Calculations on a Ta atom (in Cl4Ta; bonded to 4 Cl, and to 2 N of the surface) of reacted TaCl5 (split into Cl4Ta (on Al and N) and Cl (on Al)) on bare (10-10) face of AlN (adsorbed at an areal density of 1.08/nm²) with r²SCAN ΔSCF on r²SCAN+rVV10 geometries (remark: not checked against measurements; other products may be lower; less sure for a transition metal in a compound) yield a core-level Ta 4f7/2 binding-energy shift (relative to Ta bonded to 5 Cl in gaseous TaCl5) of -3.02 eV, an initial-state part of the Ta 4f7/2 shift (relative to Ta bonded to 5 Cl in gaseous TaCl5) of -1.49 eV and a final-state (screening) part of the Ta 4f7/2 shift (relative to Ta bonded to 5 Cl in gaseous TaCl5) of -1.53 eV.
Calculations on an added Pt atom in NiSi2 (Fm-3m, no. 225) (on a Ni site, having kicked out the Ni atom) with DFT-r2SCAN (remark: the real crystal may never be dilute in its defects) yield a relaxation volume (192-site supercell) of 16.4 Å³, a distance from the defect atom to the nearest Si atom of 2.44 Å and a Bader charge of the Pt defect atom of -2.18 e.
With DFT-r2SCAN, we obtain for a Ga atom (neighbours O at 1.82, 1.84, 1.85 and 1.88 Å; nearest metal Zn at 2.84 Å; 3.35 Å from the defect) at an O vacancy (charge +2; the missing O was bonded to 1 Ga and 3 Zn; nearest metals Zn at 2.2 Å, Ga at 2.3 Å, Zn at 2.5 Å, Zn at 2.6 Å and Ga at 3.1 Å) in amorphous In-Ga-Zn-O (In:Ga:Zn = 1:3:6) (remark: not checked against measurements; a learned potential made the glass; includes a lasting rearrangement of the glass; without the cell's charged background, about 0.2 eV higher per unit of positive charge; with the core hole its sign may differ) an initial-state Ga 1s binding-energy shift (relative to its element's mean in the defect-free film) of -0.13 eV and an initial-state Ga 1s binding-energy shift (relative to the same atom without the defect) of -0.32 eV.
With optB86b-vdW on r²SCAN geometries, we obtain for dissolved La in Mo3Al (Pm-3n) (rich limits set by the pure elements or spontaneous vacancies, ignoring other compounds) (remark: the same calculation in r2SCAN missed its lab check) an equilibrium activation energy of diffusion by Mo vacancies, from its most stable site (Mo-rich) of 5.43 eV and an equilibrium activation energy of diffusion by Mo vacancies, from its most stable site (Al-rich) of 5.12 eV.
With RPBE//rev-vdW-DF2, we obtain for the P-covered (5.5 atoms/nm²), Al/Co-terminated CoAl(110) surface with one Cl adatom added (surface cell area 0.91 nm²) (remark: the same calculation in rev-vdW-DF2 missed its lab check on clean surfaces; may include the slab's own magnetism) an adsorption energy (negative if bound) of -2.19 eV and a change in adsorption energy from the clean surface (positive if weaker) of 1.04 eV.
Calculations on the Si–O bond-breaking reaction of HF with the titanium silicate cluster SiF3-OTi(OH)3 in water (3 extra explicit H2O, [etchant] = 1 M, associative pathway) with LC-ωPBE-D3(BJ)/SMD//B3LYP-D4 (remark: this method missed its lab check; the metal has fewer neighbors than in many solids, so may react far more easily than its film; the metal may hold too few waters; forms with a further bridge, which can be much lower, were left out) yield a Gibbs energy barrier at 25 °C (largest rise from the reactants or any minimum reached first) of 39.6 kJ/mol and a log10 of the Eyring rate per bond in s⁻¹ (25 °C, 1 mol/L of etchant) of 5.9.
Calculations on the Si_Zr-La_Zr associate in monoclinic O2Zr (P2_1/c, no. 14) (charge -1, C1 symmetry, atom: the defect's Si, with 4 O as neighbours) with DFT-r2SCAN yield a single-atom (Einstein) wavenumber (stiffest axis, with all other atoms held) of 639 cm-1, a single-atom (Einstein) wavenumber (middle axis, with all other atoms held) of 626 cm-1 and a single-atom (Einstein) wavenumber (softest axis, with all other atoms held) of 559 cm-1.
With LAK on r²SCAN geometries, we obtain for an O atom (bonded to 1 In, 1 Ga and 1 Zn; 3.31 Å from the defect) at an O vacancy holding one H (charge +1; as H on metal; the missing O was bonded to 1 In, 1 Ga and 1 Zn; nearest metals Ga at 1.9 Å, In at 2.2 Å, Zn at 2.2 Å, Ga at 3.4 Å and Ga at 3.6 Å) in amorphous In-Ga-Zn-O (In:Ga:Zn = 1:4:1) (remark: such values missed their lab check; a learned potential made the glass) a quadrupole coupling C_Q of ¹⁷O of 5.55 MHz.
Calculations on vacancy-mediated Mo diffusion in IrSi (Pnma, no. 62) (Ir sublattice, paired with V_Ir, lattice parameters b < a < c) with RPBE on r²SCAN geometries (remark: not checked against measurements; an upper bound; activation energies built on it missed their lab check) yield a migration barrier (along [010]) of 2.57 eV, a upper bound on the migration barrier (within the (100) plane) of 2.83 eV, a upper bound on the migration barrier (in all three dimensions) of 3.02 eV and a top of the highest hop in which the guest moves (above the lowest guest-vacancy pair) of 2.57 eV.
With HSE06 ΔSCF on r²SCAN geometries, we obtain for an O atom (neighbours In at 2.08 Å (which has 5 O), In at 2.15 Å (5 O), In at 2.24 Å (6 O)) in amorphous indium gallium oxide with an atomic In:Ga ratio of 2:1 (sample 4, generated by quenching, no defect introduced) (remark: not checked against measurements; a learned potential made the glass) a core-level O 1s binding-energy shift (relative to its element's mean in the defect-free film) of -0.53 eV.
Calculations on a Ga atom (bonded to 5 O at 1.86 to 2.11 Å) in amorphous indium gallium oxide with an atomic In:Ga ratio of 3:1 (sample 5, generated by quenching, no defect introduced) with LAK on r²SCAN geometries (remark: such values missed their lab check; a learned potential made the glass) yield a quadrupole coupling C_Q of ⁷¹Ga of -12.3 MHz.
With r²SCAN on r²SCAN+rVV10 geometries, we obtain for a C atom (in C2H6N; bonded to 3 H and N; one of 2 alike) of reacted Sn(NMe2)4 (split into C6H18N3Sn (on Ni and Si) and C2H6N (on Si)) on bare NiSi(010), in the setting Pnma, whose b is the shortest axis (coverage 0.44 per nm²) (remark: the thin slab distorts; the surface is metastable, as it has a lower form; other products may be lower) a Bader charge of C (ground state) of 0.28 e, a Bader charge of C (with the core hole, counting its charge) of -0.81 e, an adsorbate's gain of Bader electrons with the core hole (which overstates the charge transfer) of 0.42 and a range of the initial-state C 1s shifts over the like atoms (highest less lowest) of 0.09 eV.
With RPBE//rev-vdW-DF2, we obtain for the H-transfer step from adsorbed CHCCHCHO to the Rh(100) surface, CHCCHCHO* → CHCCHCO* + H* an activation barrier from the adsorbed reactant of 0.39 eV.
Calculations on non-polar orthorhombic HfO2 (space group Pbcn) doped with 6.25 cat.% Sc and charge-balanced by oxygen vacancies on 1.56% of oxygen sites (epitaxial constraint: polar phase (001), biaxial strain -1%, orientation of lowest energy for this phase, 1 SQS, Hf30Sc2O63) with DFT-PBEsol (remark: not checked against measurements) yield a shortest edge of the pseudocubic cell of 4.967 Å, a middle edge of the pseudocubic cell of 5.169 Å and a longest edge of the pseudocubic cell of 5.640 Å.
Calculations on the reaction Ir(MeCp)(cod)* → Ir(cod)* + (MeCp)* on Ir(211) precovered with 7.7 CO per nm² (1.82 nm² cell, cod: 1,5-cyclooctadiene) with RPBE//rev-vdW-DF2 (remark: no saddle, and the path may rise further; the reactant is unbound in this method, so this means little) yield an energy of the proposed path's top above the adsorbed reactant of 3.81 eV.
With LAK on r²SCAN geometries, we obtain for an O atom (bonded to 3 In and 1 Ga at 1.99 to 2.23 Å) in a-InGaZnO4 (cooling rate 3 K/ps) (sample 6, generated by quenching, no defect introduced) (remark: such values missed their lab check; a learned potential made the glass) a quadrupole coupling C_Q of ¹⁷O of 2.51 MHz.
With r²SCAN on r²SCAN+rVV10 geometries, we obtain for a C atom (bonded to H, N and C; one of 2 alike) of intact adsorbed pyridine on amorphous Ta2O5 with 4.7 OH per nm² (coverage 0.79 per nm²) (remark: one small patch, and a learned potential made the glass; the surface is metastable, as it has a lower form) a Bader charge of C (ground state) of 0.54 e, a Bader charge of C (with the core hole, counting its charge) of -0.70 e, an adsorbate's gain of Bader electrons with the core hole (which overstates the charge transfer) of 0.15 and a range of the initial-state C 1s shifts over the like atoms (highest less lowest) of 0.16 eV.
With optB86b-vdW on r²SCAN geometries, we obtain for vacancy-mediated Zn diffusion in B2Ta (P6/mmm, no. 191) (substituting for Ta, as a complex with a vacant Ta site) (remark: not checked against measurements; an upper bound; activation energies built on it missed their lab check) a migration barrier (within the (001) plane) of 5.23 eV, a upper bound on the migration barrier (in all three dimensions) of 7.56 eV and a top of the highest hop in which the guest moves (above the lowest guest-vacancy pair) of 0.06 eV.
Calculations on the reaction Sr* + F* + HI(g) → SrI* + HF(g) at a top Sr atom (originally bonded to 7 F) on SrF2 (111) (1.29 nm² surface cell) with HSE06-D3(BJ)//r²SCAN+rVV10 (remark: not checked against measurements) yield a reaction energy of the ligand's uptake of -0.52 eV.
With rev-vdW-DF2, we obtain for Al(CH3)3 adsorbed on Al-terminated Al3Ta(110) precovered with 17.9 Ta per nm² (1.4 nm² cell) (remark: this method missed its lab check on clean surfaces; an adsorbed state may be short-lived; it may split as it lands) an adsorption energy (negative if bound) of -3.08 eV.
With r²SCAN+rVV10, we obtain for Sn4/Pt(111) (prior to any reaction with the substrate) (remark: this method missed its lab check; the program warned about an electronic state) an energy of the heaped or upright form less the flat-lying form of 2.52 eV.
With DFT-r2SCAN, we obtain for the Cu_Si defect in CN4Si2 (Aea2, no. 41) a Bader charge of the Cu atom (defect charge +2) of 0.92 e, a Bader charge of the Cu atom (defect charge +1) of 0.73 e, a Bader charge of the Cu atom (defect charge 0) of 1.21 e, a Bader charge of the Cu atom (defect charge -1) of 1.18 e, a Bader charge of the Cu atom (defect charge -2) of 1.07 e and a Bader charge of the Cu atom (defect charge -3) of 0.71 e.
Calculations on an O atom (bonded to 2 Ga and 2 Zn at 1.88 to 2.13 Å) (the higher in coupling of 2 such) in amorphous Ga-Zn oxide (Ga:Zn = 2:1) (defect-free, quenched sample 3) with LAK on r²SCAN geometries (remark: such values missed their lab check; a learned potential made the glass) yield a quadrupole coupling C_Q of ¹⁷O of 2.74 MHz.
Calculations on the dissociation of adsorbed SiH3SiHSiH3 to adsorbed SiH3SiH and SiH3 on Si-terminated HfSi(210) (lattice constants b < c < a) with harmonic transition-state theory on rev-vdW-DF2 (remark: this method missed its lab check on barriers) yield a log10 of the forward rate constant in s⁻¹ (200 °C) of 7.9, a log10 of the forward rate constant in s⁻¹ (300 °C) of 8.7 and a log10 of the forward rate constant in s⁻¹ (400 °C) of 9.3.
Calculations on the etch step *In + *OH + HF(g) → *In-F + H2O(g) (HF turning OH into H2O) on bixbyite In2O3(111) hydroxylated with 3.4 bridging OH nm⁻² (1.78 nm² surface cell) with RPBE//r²SCAN+rVV10 (remark: not checked against measurements; includes a rearrangement after desorption) yield a desorption energy of the gaseous product of 0.28 eV.
Calculations on dysprosium-site ruthenium in dysprosium sesquioxide (Ia-3) (at the 8a Wyckoff position, CN = 6 (O), d_avg = 2.28 Å, growth conditions most favourable for incorporation, Δμ(Ru) = 0 eV, Δμ(Dy) = -6.49 eV, zero = pure element) with r²SCAN with HSE06 band edges (remark: an unsure finite-size correction; the guest's 4f shell is frozen; not checked against measurements) yield a formation energy with Fermi level at valence band top (charge +4) of -3.72 eV, a formation energy with Fermi level at valence band top (charge -4) of 21.32 eV and a formation energy with Fermi level at valence band top (charge -5) of 27.68 eV.
Calculations on the surface reaction WF6(ads) + Si(CH3)3(ads) → WF5(ads) + SiF(CH3)3(ads) on W(110) with harmonic transition-state theory on optB88-vdW//rev-vdW-DF2 (remark: the same calculation in rev-vdW-DF2 missed its lab check on barriers; the path may rise further; a lower path, on which other bonds change too, may exist; only an estimate, as no saddle converged; further bonds break past the saddle) yield a log10 of the backward rate constant in s⁻¹ (300 °C, per site at unit coverages) of -5.9.
Calculations on Cl on O's site next to Li on Ga's site in beta-Ga2O3 (C2/m) (charge +1, spin 1, on the Ga site with 4 O at a mean 1.84 Å and the O site with 3 Ga at a mean 1.91 Å, about Cs symmetry, nucleus: Ga with 4 O at 1.83 to 1.86 Å, 3.19 Å from the atom with the most spin, mean of 2 alike) with DD-PBE0 on HSE06 geometries yield a quadrupole coupling eQVzz/h of ⁶⁹Ga of 18.0 MHz and a net spin on the atom (in its Voronoi cell) of -0.003 electrons.
Calculations on an In atom (bonded to 5 O; 3.36 Å from the defect) at interstitial H (charge -1; as H on metal; nearest metals In at 1.7 Å, In at 2.5 Å, In at 3.1 Å, In at 3.3 Å and In at 3.4 Å) in amorphous indium zinc oxide with an atomic In:Zn ratio of 5:1 with LAK on r²SCAN geometries (remark: such values missed their lab check, which had only other elements; a learned potential made the glass; usually not the lowest form at this charge; includes a lasting rearrangement of the glass) yield a quadrupole coupling C_Q of ¹¹⁵In of -166 MHz.
Calculations on the Y_Hf-Al_Hf associate in HfO2 (Pca2_1, no. 29) (minimum-energy configuration at every charge state) with DFT-HSE06 (remark: it may have changed its form; not checked against measurements) yield a change in formation energy at +2% biaxial strain in the (001) plane (charge -2, Fermi level at the valence band top) of -192 meV.
Calculations on MgZnO2 (Pmc21) with 6.25% of the Zn sites occupied by Zr (1.3×10²¹ cm⁻³) (ordered alloy, neutral dopants in a periodic supercell, undoped r2SCAN lattice parameters, without SOC) with TASK on r²SCAN geometries (remark: not checked against measurements) yield a mean energy of the Zr d level in the conduction band (above the valence band edge) of 6.29 eV, a bottom of the Zr d level in the conduction band (above the valence band edge) of 5.66 eV, a top of the Zr d level in the conduction band (above the valence band edge) of 6.98 eV, a filling of the Zr d level in the conduction band of 0.0 % and a share on Zr of the Zr d level in the conduction band of 59 %.
Calculations on interstitial Si near the interface of HfO2/SiO2 on Si(001) (1.3 Å into the amorphous HfO2 from interface 2, the first interface of SiO2 with HfO2, bonded to 1 Hf + 3 O at charge +2, bonded to 3 O + 1 Si at charge 0) with DFT-HSE06 (remark: one site in one model; one charge is only metastable; includes a wider rearrangement of the stack; its depth differs with its charge; this method missed its lab check; includes rebonding) yield a mass-weighted displacement ΔQ between the charge states (+1/0) of 23.1 amu^½ Å.